Simulation summary

## Ga2Cu2Si3P4S4 (P-4)
HSE06 hybrid DFT results
volume: 19.1 Å3/atom

## Se2S7 (P31)
HSE06 hybrid DFT results
calculated bandgap energy: 2.94 eV

## Zn3RhThSr2K (P3m1)
r2SCAN meta-GGA results
crystal density: 4.61 g/cm³
ΔE vs. competing phases: 66 meV/atom
E_coh: 2.86 eV atom⁻¹
density of states at the Fermi energy: 0.84 per eV per atom

## Mg5O4F2 (P-3m1)
HSE06 hybrid DFT results
calculated minimum direct band gap: 6.67 eV

## Al2MnLi (P4/mmm)
r2SCAN meta-GGA results
crystal density: 3.32 g/cm³
ΔE vs. competing phases: 50 meV/atom
E_coh: 3.21 eV atom⁻¹
density of states at the Fermi energy: 0.38 per eV per atom

## SnCa3O (P63/mmc)
r2SCAN meta-GGA results
crystal density: 3.73 g/cm³
ΔE vs. competing phases: 12 meV/atom
E_coh: 4.27 eV atom⁻¹

## Bi2Mg5Te2 (P42/nmc), (118) surface
r2SCAN+rVV10 results
specific surface energy: 0.49 J/m^2

## V3Cr2Sc3Co4O16 (P2)
r2SCAN meta-GGA results
ΔE_f: -2.51 eV atom⁻¹

## MgSrSbI (P3m1)
HSE06 hybrid DFT results
calculated minimum direct band gap: 2.52 eV

## La2NiO4 (Cmce)
r2SCAN+U+rVV10 results
compression modulus: 146 GPa

## ZnGeSe3 (P2221)
r2SCAN+rVV10 results
net spin moment: 0.00 μB per atom

## Sc2CS (R-3m)
r2SCAN meta-GGA results
volume: 15.3 Å3/atom

## ruthenium(VI) oxide (RuO3) (P42/m)
r2SCAN meta-GGA results
crystal density: 3.83 g/cm³
E_coh: 4.49 eV atom⁻¹

## Mo3W3In2S6 (P-6)
r2SCAN+rVV10 results
ΔE_f: -0.49 eV atom⁻¹

## spinel MgY2Te4
DD-r2SCANH with spin-orbit coupling results
DD-r²SCANH E_g(min. direct) − E_g(fundamental): 0.00 eV

## Na3V(SO4)3 (R-3)
r2SCAN meta-GGA results
crystal density: 2.92 g/cm³
ΔE vs. competing phases: -2 meV/atom
E_coh: 4.59 eV atom⁻¹

## Ir2AlO6 (P42/mnm)
r2SCAN meta-GGA results
shear modulus G: 125 GPa
Young's modulus: 325 GPa

## Cs8PdI6 (Fm-3m)
r2SCAN+rVV10 results
ΔE_f: -1.37 eV atom⁻¹

## VSbO5 (P2/c), (100) surface
r2SCAN+rVV10 results
semilocal ionisation potential IP = E_vac − E_V: 8.36 eV
E_vac − E_CBM (semilocal DFT): 6.62 eV

## BaTeI (Immm)
r2SCAN+rVV10 results
shear modulus G: 8 GPa
Young's modulus: 21 GPa

## Sn3V4Ta3C5 (R3m)
r2SCAN meta-GGA results
⟨γ⟩_Wulff: 0.62 J/m^2
area fraction of the dominant facet family in the Wulff shape: 72 %
flatness of the equilibrium crystal shape: 4.91
elongation of the Wulff polyhedron: 1
formation energy E_f of 5 nm NPs: -0.324 eV atom⁻¹

## Ga6Rh7La4 (Im-3m)
r2SCAN meta-GGA results
volume: 18.9 Å3/atom

## PtFe2 (I41/amd)
r2SCAN meta-GGA results
ΔE_f: -0.22 eV atom⁻¹

## Cr3Al7Te14 (P-3)
r2SCAN+rVV10 results
remark: the magnetic order is undecided
maximum atomic magnetic moment μ_max: 3.55 μB
net magnetization: 0.18 T
absolute value of the spin polarization at E_F: 100 %
energy change from FM to the most stable non-FM ordering: 0.0 meV per magnetic atom

## niobium hemicarbide (Nb2C) (P-3m1), (01-13) surface
r2SCAN+rVV10 results
specific surface energy: 3.09 J/m^2

## Zn3Ir3Ni2 (P4/mmm)
r2SCAN meta-GGA results
ΔE_f: -0.16 eV atom⁻¹

## Sn2SrBaS4 (Pc)
r2SCAN+rVV10 results
crystal density: 4.46 g/cm³
ΔE vs. competing phases: 11 meV/atom
E_coh: 4.44 eV atom⁻¹

## Zr3ScC3N (P4/mmm)
r2SCAN meta-GGA results
ΔE_f: -1.26 eV atom⁻¹

## Sb2AsS2 (C2/m)
r2SCAN+D4 results
crystal density: 5.15 g/cm³
ΔE vs. competing phases: -8 meV/atom
experiment: density 5.21 g/cm³ (pääkkönenite, X-ray density)

## GeWO4 (P213)
HSE06 hybrid DFT results
calculated bandgap energy: 5.11 eV

## Al7Mg2Li3Sb4Te8 (P1), (010) surface
r2SCAN+rVV10 results
specific surface energy: 0.30 J/m^2

## PdNiTe (P21/m)
r2SCAN+rVV10 results
volume: 16.4 Å3/atom